Simulation summary

We ran ωB97M-V/SMD//B3LYP-D4 on the aqueous-phase scission of the Si-O linkage by H3PO4 in the Si(CH3)2(OH)-OSi(OH)3 cluster representing a low-κ SiCOH dielectric (3 further explicit waters, etchant at 1 mol/L, direct path with no adduct) (remark: this method missed its lab check) and found that its maximum Gibbs energy rise from the reactants or any minimum to a later transition state at 25 °C is 94.6 kJ/mol, its log10 of the Eyring rate constant per bond (s⁻¹) at 25 °C and 1 M etchant is -3.8 and its log_10 of the second-order transition-state theory rate constant per bond in M⁻¹ s⁻¹ (25 °C, dilute limit) is -3.8. When aq. H2O2 oxidation of GaCl2(H2O)-SbH2 (Ga-Sb bond, GaSb cluster model) (3 further explicit waters, etchant at 1 mol/L, an alternative to the lowest path found, one-step oxidation) is calculated with ωB97M-V/C-PCM//B3LYP-D4 (remark: this method missed its lab check; probably too high, as this functional overestimates saddles with a long O-O bond; the metal has fewer neighbors than in many solids, so may react far more easily than its film; the metal may hold too few waters; ωB97M-V's barriers on metals are below measured ones), the maximum Gibbs energy rise from the reactants or any minimum to a later transition state at 25 °C is 108.7 kJ/mol. When OH⁻-induced splitting of SiF3-OSi(OSiH3)3 (SiO2 model cluster) at its Si–O bond under aqueous conditions (3 further explicit waters, etchant at 1 mol/L, associative path) is calculated with ωB97M-V/SMD//B3LYP-D4 (remark: this method missed its lab check), the maximum Gibbs energy rise from the reactants or any minimum to a later transition state at 25 °C is 69.3 kJ/mol and the log10 of the Eyring rate constant per bond (s⁻¹) at 25 °C and 1 M etchant is 0.7. We ran ωB97M-V/SMD//B3LYP-D4 on Si-O cleavage by aqueous HF/HCl in a Si(OSiH3)2F-OSiH3 cluster representing SiO2 (3 further explicit waters, etchant at 1 mol/L, its parts already together, associative path) (remark: this method missed its lab check) and found that its maximum Gibbs energy rise from the reactants or any minimum to a later transition state at 25 °C is 60.0 kJ/mol and its log10 of the pseudo-first-order Eyring rate constant per bond in s⁻¹ at 25 °C and 1 mol/L preassociated etchant is 2.3.